compound; space group; system; method; work function [eV]
(001)-oriented CuAc surface; Pnma; -; r²SCAN; 2.8
(101)-oriented PtIrSi₃ surface; Pnma; -; r²SCAN; 4.7
(211)-oriented Re₃As₇ surface; Im3̄m; -; r²SCAN; 4.8
(110)-oriented AlTiRh₂ surface; Fm3̄m; -; r²SCAN; 4.5
(101)-oriented VZrP surface; Pnma; -; r2SCAN+rVV10; 3.6
(001)-oriented PtGeP surface; Pbca; -; r2SCAN+rVV10; 5.4
SrPdBi; Pnma; (210) surface; r2SCAN+rVV10; 3.7
Hf2Ge3Se; Cmcm; (010) surface; r2SCAN+rVV10; 4.8